- freestanding (111)-oriented monoclinic ZrO$_2$ (P21/c) thin film with a thickness of 6 cation layers, without adsorbed species: r²SCAN+rVV10 (remark: not checked against measurements; the k-mesh can miss a band edge) VBM depth below the mean vacuum level of the two faces 7.12 eV, electron affinity averaged over both surfaces 2.96 eV, calculated E$_g$ (counting any surface states) 4.16 eV
- substrate-free HfO$_2$ film 16 cation layers thick, cut parallel to the (112) plane of the tetragonal P42/nmc crystal, indices in the a, b, c = 3.6, 3.6, 5.2 Å setting, adsorbate-free, no symmetry breaking allowed: one-shot HSE06 on r²SCAN+rVV10 orbitals and geometries (remark: this method missed its lab check; keeps its phase only while its symmetry is held; the k-mesh can miss a band edge) ionization energy from the bulk VBM averaged over both surfaces 6.85 eV
- a free-standing (111) film of 3 cation layers cut from polar orthorhombic (Pca21) Hf0.5Zr0.5O2, polar axis c, Hf and Zr in alternate planes, with 1 × (F⁻ added on the positive face and O replaced by F on the negative face) per 45 Å² cell: one-shot HSE06 on r²SCAN+rVV10 orbitals and geometries (remark: this method missed its lab check; the k-mesh can miss a band edge) ionisation energy from the bulk band edge (polarisation's positive face) 8.43 eV, ionisation energy from the bulk band edge (polarisation's negative face) 8.05 eV